compound  system  method  remark  impurity segregation energy with respect to a substitutional lattice site in bulk NiSi (negative if bound) [eV]
Cu_Ni at the (110) twin boundary of MnP-type NiSi  substituting for Ni 2.7 Å from the boundary plane, one solute atom per 0.68 nm²  r²SCAN  not checked against measurements  -0.06